Simulation summary

According to r2SCAN+rVV10, monoclinic (P21/c) ZrO2 with Mg on 3.12% of the cation sites and Nb on 6.25% of the cation sites (stress-free, one quasi-random Zr29Nb2MgO64 cell) has an effective coordination number of O of 3.4 and a mean bond length of O of 2.133 Å.
According to r2SCAN+rVV10, wurtzite GaN with Be on 8.33% of the cation sites and O on 8.33% of the anion sites (stress-free, one quasi-random Ga44Be4N44O4 cell) has an effective coordination number of O of 3.7 and a mean bond length of O of 1.959 Å.